Simulation summary

formula	theory	remark	ruthenium-carbon distance in the activated complex (bond being broken) [angstrom]	r(C···H) of the newly forming bond in the transition structure [angstrom]	ν_imag of the transition state (magnitude, slab frozen) [cm⁻¹]	Bader charge on the adsorbate in the transition state (net) [e]	ZPE correction to the forward barrier [eV]
the reaction Ru(CH3)Cl(CO)3* + H* → RuCl(CO)3* + CH4* on Ru(0001)	rev-vdW-DF2	a much lower path may exist	2.31	1.56	848	-0.92	0.01